DFT results

intermetallic TaPd (No. 129), Be_Pd center, site fraction 1/16 / r2SCAN+SOC / density of states N(E) averaged over approximately EF ± 0.4 eV: 0.592 states/eV per atom